Formula  Symmetry  Method  Result
ZnSb2O3Cl2  Pnma  HSE06  calculated min. direct gap 5.04 eV; bandgap calculated with spin–orbit coupling (SOC) 4.96 eV
AgSn3SbTe5  R3m  r²SCAN  enthalpy of formation -0.19 eV atom⁻¹